Crystal  Case  Theory  Remark  Result
amorphous indium gallium zinc oxide with an atomic ratio of In:Ga:Zn = 5:1:6  O atom (bonded to 3 In and 1 Zn; 3.31 Å from the defect) at interstitial H (charge +1; as a hydroxyl; nearest metals Zn at 2.3 Å, In at 2.4 Å, In at 2.5 Å, Zn at 2.6 Å and In at 3.0 Å)  HSE06 on r2SCAN geometries  such values missed their lab check; a learned potential made the glass  ¹⁷O quadrupolar coupling constant C_Q -3.77 MHz
gas-phase dissociation Ru(allyl)(CO)3 → Ru(CO)3 + allyl  -  PBE0-D3(BJ)//ωB97X-D3(BJ)  not checked against measurements  dissociation energy at 0 K 2.58 eV